With r²SCAN+rVV10 shifted to the HSE06 gap, we obtain for C<sub>20</sub>H<sub>14</sub>Br<sub>4</sub>N<sub>6</sub>O<sub>6</sub> in #2 an energy at which direct absorption first reaches 1 per micrometre of 3.02 eV, a theoretical onset energy in excess of the band gap E<sub>g</sub> of 0.04 eV, an energy at which direct absorption first reaches 10 per micrometre of 4.31 eV, a direct absorption coefficient at 589 nm of 0.00 per μm and an ideal solar cell efficiency for a 0.5 μm thick absorber with direct absorption only of 2.2 %. With DFT (r2SCAN), we obtain for Hf<sub>5</sub>MnSn<sub>2</sub> in #140 a density of states at the Fermi level of 0.59 per eV per atom. With DFT (r2SCAN), we obtain for Pt3Ga in P4/mbm an ε<sub>1</sub> at 633 nm of 5.8 and an optical dielectric constant (imaginary part, 633 nm) of 33. Calculations on Sc3MgRh4 in R-3m with DFT (r2SCAN) yield an average interband ε₂ between 800 and 2500 nm of 40. With r²SCAN+rVV10, we obtain for Mn2CrTe4 in Imma a ρλ figure of merit along the worst transport axis of 38.8 ×10⁻¹⁶ Ω m² and a current spin polarization of 100 %. Calculations on Rb<sub>2</sub>LiInAs<sub>2</sub> in #72 with r²SCAN+rVV10 yield an average Rb Bader charge of 0.73 e, an average Li Bader charge of 0.87 e, an average In Bader charge of 0.65 e and an average As Bader charge of -1.49 e. Calculations on K<sub>2</sub>CaYbP<sub>2</sub> in #115 with r²SCAN+rVV10 shifted to the HSE06 gap yield a zero-frequency electronic refractive index of 2.37, a high-frequency dielectric constant of 5.62, a RI at 589 nm of 2.60, a long-wavelength Δn of 0.105, a Δn(589 nm) of 0.223 and an energy at which direct absorption first reaches 1 per micrometre of 1.66 eV. Calculations on C<sub>10</sub>H<sub>22</sub>Cl<sub>4</sub>Cu<sub>2</sub>N<sub>2</sub> in #14 with r²SCAN+rVV10 yield a conduction-band effective mass of 1.70 m0. Calculations on Zr<sub>6</sub>MnTe<sub>2</sub> in #189 with DFT (r2SCAN) yield a total magnetic moment per atom of 0.3 μB/atom. With DFT (r2SCAN), we obtain for RhPt4In in C2/m a hyperbolic spectral bandwidth Δ(ħω) of 0.00 eV and an average interband ε₂ between 800 and 2500 nm of 67. Calculations on SmCuOTe in #129 with DFT (r2SCAN) yield a volume of 19 A^3/atom. With DFT (r2SCAN), we obtain for Sr4GeN4 in C2/c an electron mass 3° off the c-axis of 0.29 m0, an effective electron mass in the b direction of 0.31 m0 and an effective mass of conduction electrons along a direction inclined 3° to the reciprocal lattice vector a* of 0.35 m0.